## bare GaAs(110), neutral In atom on Ga's site, 1.35 nm² cell
r2SCAN+rVV10 results
remark: this method missed its lab check
segregation energy from the sixth atomic layer to the top atomic layer, negative if favourable: -0.22 eV
ΔE_seg(L6→L2), negative for favourable segregation: -0.11 eV
ΔE_seg from layer 6 to layer 3, negative when the atom prefers layer 3: -0.02 eV
energy of the atom in the fourth layer relative to the sixth layer: 0.00 eV

## H-passivated Ge(110), neutral C atom on Ge's site, 1.36 nm² cell
rev-vdW-DF2//r2SCAN+rVV10 results
remark: r2SCAN+rVV10 missed its lab check
segregation energy from the sixth atomic layer to the top atomic layer, negative if favourable: -1.41 eV
ΔE_seg(L6→L2), negative for favourable segregation: -0.36 eV
ΔE_seg from layer 6 to layer 3, negative when the atom prefers layer 3: -0.09 eV
energy of the atom in the fourth layer relative to the sixth layer: -0.04 eV

## H-passivated Ge(110), neutral Si atom on Ge's site, 1.36 nm² cell
rev-vdW-DF2//r2SCAN+rVV10 results
remark: r2SCAN+rVV10 missed its lab check
segregation energy from the sixth atomic layer to the top atomic layer, negative if favourable: -0.16 eV
ΔE_seg(L6→L2), negative for favourable segregation: -0.01 eV
ΔE_seg from layer 6 to layer 3, negative when the atom prefers layer 3: -0.01 eV
energy of the atom in the fourth layer relative to the sixth layer: 0.00 eV

## clean GaN(10-10), neutral O atom on N's site, 1.32 nm² cell
r2SCAN+rVV10 results
remark: this method missed its lab check; the reference has a trapped carrier, so it depends on that one's depth
segregation energy from the sixth atomic layer to the top atomic layer, negative if favourable: -1.82 eV
ΔE_seg(L6→L2), negative for favourable segregation: -0.50 eV
energy of the atom in the fourth layer relative to the sixth layer: -0.18 eV

## Cl-passivated Si(110), neutral Al atom on Si's site, 1.25 nm² cell
RPBE//r2SCAN+rVV10 results
remark: r2SCAN+rVV10 missed its lab check; includes the strain of a crowded layer
segregation energy from the sixth atomic layer to the top atomic layer, negative if favourable: -0.49 eV
ΔE_seg(L6→L2), negative for favourable segregation: 0.04 eV
ΔE_seg from layer 6 to layer 3, negative when the atom prefers layer 3: -0.02 eV
energy of the atom in the fourth layer relative to the sixth layer: -0.02 eV
segregation energy from the sixth atomic layer to the top atomic layer, with that site's Cl gone to the gas as ½ Cl2 (negative if favourable): 0.56 eV

## bare GaN(10-10), neutral P atom on N's site, 1.32 nm² cell
r2SCAN+rVV10 results
remark: this method missed its lab check
segregation energy from the sixth atomic layer to the top atomic layer, negative if favourable: -2.25 eV
ΔE_seg(L6→L2), negative for favourable segregation: -0.61 eV
ΔE_seg from layer 6 to layer 3, negative when the atom prefers layer 3: -0.28 eV
energy of the atom in the fourth layer relative to the sixth layer: -0.06 eV

## bare GaP(001)(2×4) mixed-dimer surface, neutral Zn atom on Ga's site, 2.36 nm² cell
RPBE//r2SCAN+rVV10 results
remark: r2SCAN+rVV10 missed its lab check
segregation energy from the sixth atomic layer to the top atomic layer, negative if favourable: 0.10 eV
segregation energy from the sixth atomic layer to the second atomic layer (a fourfold site next to one cation) (negative if favourable): -0.05 eV
segregation energy from the sixth atomic layer to the second atomic layer (a fourfold site next to two cations) (negative if favourable): -0.12 eV
segregation energy from the sixth atomic layer to the second atomic layer (a threefold site next to one cation) (negative if favourable): -0.39 eV
energy of the atom in the fourth layer relative to the sixth layer: -0.19 eV

## bare GaAs(110), neutral Si atom on Ga's site, 1.35 nm² cell
HSE06-D3(BJ)//r2SCAN+rVV10 results
remark: r2SCAN+rVV10 missed its lab check; its electronic state is in doubt; may include the trapping of the dopant's carrier
segregation energy from the sixth atomic layer to the top atomic layer, negative if favourable: -0.88 eV
ΔE_seg(L6→L2), negative for favourable segregation: -0.51 eV
ΔE_seg from layer 6 to layer 3, negative when the atom prefers layer 3: -0.27 eV
energy of the atom in the fourth layer relative to the sixth layer: -0.23 eV

## clean GaN(10-10) surface under −3.0% in-plane strain, neutral In atom on Ga's site, 1.24 nm² cell
RPBE//r2SCAN+rVV10 results
remark: r2SCAN+rVV10 missed its lab check
segregation energy from the sixth atomic layer to the top atomic layer, negative if favourable: -0.52 eV
ΔE_seg(L6→L2), negative for favourable segregation: -0.03 eV
ΔE_seg from layer 6 to layer 3, negative when the atom prefers layer 3: -0.12 eV
energy of the atom in the fourth layer relative to the sixth layer: -0.01 eV

## bare GaN(10-10), neutral Be atom on Ga's site, 1.32 nm² cell
HSE06-D3(BJ)//r2SCAN+rVV10 results
remark: r2SCAN+rVV10 missed its lab check; a carrier lies partly on the slab's underside; may include the trapping of the dopant's carrier
segregation energy from the sixth atomic layer to the top atomic layer, negative if favourable: -2.06 eV
ΔE_seg(L6→L2), negative for favourable segregation: -0.78 eV
ΔE_seg from layer 6 to layer 3, negative when the atom prefers layer 3: -0.62 eV
energy of the atom in the fourth layer relative to the sixth layer: -0.32 eV

## H-passivated Si(110), neutral Pb atom on Si's site, 1.25 nm² cell
HSE06-D3(BJ)//r2SCAN+rVV10 results
remark: r2SCAN+rVV10 missed its lab check
segregation energy from the sixth atomic layer to the top atomic layer, negative if favourable: 0.17 eV
ΔE_seg(L6→L2), negative for favourable segregation: -0.09 eV
ΔE_seg from layer 6 to layer 3, negative when the atom prefers layer 3: -0.02 eV
energy of the atom in the fourth layer relative to the sixth layer: -0.02 eV

## bare GaN(10-10), neutral Sc atom on Ga's site, 1.32 nm² cell
RPBE//r2SCAN+rVV10 results
remark: r2SCAN+rVV10 missed its lab check
segregation energy from the sixth atomic layer to the top atomic layer, negative if favourable: -0.52 eV
ΔE_seg(L6→L2), negative for favourable segregation: -0.13 eV
ΔE_seg from layer 6 to layer 3, negative when the atom prefers layer 3: -0.08 eV
energy of the atom in the fourth layer relative to the sixth layer: 0.01 eV